First-principles data

CoNi12Ag3 (No. 123) was studied in r2SCAN, where its E_form equals 0.20 eV/atom. PtNi3Cu2 (No. 164) was studied in MVS, where its net spin moment equals 0.41 μB/atom. Within HSE06, a sheet of SnInSbTe4 (remark: doubtful: it includes the strain energy of another functional's geometry) is found to have an E_form of -0.24 eV/atom. Within PET-OMat-S (machine-learned potential), MgZnHg4S2Se4 (Cm) is found to have a volume per atom of 27.4 A^3/atom.